compound & case & theory & remark & result \\
\hline
slab model of the orthorhombic Pbcn ZrO$_{2}$ (101) surface (free-standing, 3 cation layers) & indexed on a 5.0 × 5.6 × 5.2 Å cell, bare & r²SCAN+rVV10 & not checked against measurements; the Pbcn crystal isn't quite a minimum; the film left that phase as it relaxed, and what it became depends on the search & surface excess energy per unit area relative to the parent crystal, averaged over both sides 1.437 J/m²; energy measured from that of the bulk P21/c monoclinic structure 1355.2 meV per cation; magnitude of the vacuum-level step across the film 0.06 eV \\
a free-standing (001) film of 6 cation layers cut from polar orthorhombic (Pca21) Hf0.5Zr0.5O2 & polar axis c, Hf and Zr in alternate planes, with 4 H2O taken up on each face per 26 Å² cell, faces named by its polarization as cut & r²SCAN on r²SCAN+rVV10 geometries & not checked against measurements; the film left that phase as it relaxed, and what it became depends on the search & surface excess energy per unit area relative to the parent crystal and gaseous H$_{2}$O at 0 K, averaged over both sides -0.971 J/m²; total energy referenced to the bulk monoclinic (P21/c) crystal and isolated H$_{2}$O molecules at T = 0 K -211.8 meV per cation \\
polar o-phase (Pca21) HfO$_{2}$ (111) film with 5 layers of metal ions and vacuum on both sides & polar axis c, with 4 HF taken up on each face per 45 Å² cell & r²SCAN on r²SCAN+rVV10 geometries & not checked against measurements; includes the effect of the field from its faces' net charge & surface excess energy per unit area relative to the parent crystal and gaseous HF at 0 K, averaged over both sides -0.884 J/m²; total energy referenced to the bulk monoclinic (P21/c) crystal and isolated HF molecules at T = 0 K -186.1 meV per cation; integral adsorption energy per HF, starting from the uncovered film (negative for exothermic uptake) -1.672 eV \\